DFT results

orthorhombic HfTaNbC3 (No. 44), V_Ta[0] center, 30-site supercell, all Δμ = 0 relative to the elemental phases by SevenNet-0 (machine-learned potential) → formation energy 4.37 eV
BaCo2As2 (I4/mmm), (101) surface, 11.1 Å film by r²SCAN (remark: doubtful: it includes the strain energy of another functional's geometry) → surface energy per unit area 0.89 J m-2
Cu2As (P4/nmm), (100) surface, 5.6 Å film by GGA-PBE (remark: doubtful: it includes the strain energy of another functional's geometry) → surface energy per unit area 0.80 J m-2
tetragonal Mg2SnSiN4 (1 0 0) surface (No. 82), 9.4 Å thick film by HSE → ionization potential 5.65 eV
cubic TeS3 (1 1 1) surface (No. 229), 8.0 Å thick film by GGA-PBE → E_vac − E_F 5.91 eV
hexagonal TiMoN2 (11-20) surface (No. 187), 7.1 Å thick film by DFT-LDA → surface energy per unit area 2.68 J m-2
L12 Cu3Pt, Ga_Cu center, on 1 of 24 sublattice sites by GGA-PBE → lattice parameter a 3.735 angstrom, average nearest-neighbor distance at the 12-coordinate dopant site 2.659 angstrom, lattice volume change on a per-atom basis 0.565 %
bcc indium (0 0 1) surface, 17.1 Å thick film by GGA-PBE → DOS within ~0.2 eV of E_F 0.491 states/eV per atom
TiB (Pnma), (001) surface, 9.0 Å film by DFT-LDA → DOS within ~0.2 eV of E_F 0.740 states/eV per atom
RbInS2 (I4/mcm), neutral In interstitial, 32-atom cell, from the pure elements by r2SCAN+D3(BJ) → formation energy 4.11 eV
NaCl-type tin monoselenide (1 1 0) surface, 12.6 Å thick film by DFT-LDA → surface energy per unit area 0.42 J m-2
orthorhombic NiGe (Pnma), (010) surface, 7.0 Å film by GGA-PBE → E_vac − E_F 4.55 eV
monoclinic WAsI (No. 6) by r2SCAN+D3(BJ) → DOS within ~0.4 eV of E_F 0.444 states/eV per atom
WMo (Cmmm), (010) surface, 9.0 Å film by EAM (force field) → surface energy per unit area 2.38 J m-2
monoclinic Ta2Nb2AsP3 (No. 8) by GGA-PBE → formation energy -0.89 eV atom⁻¹
rhombohedral B2NP (11-20) surface (No. 160), 8.7 Å thick film by GGA-PBE → ionization potential 4.70 eV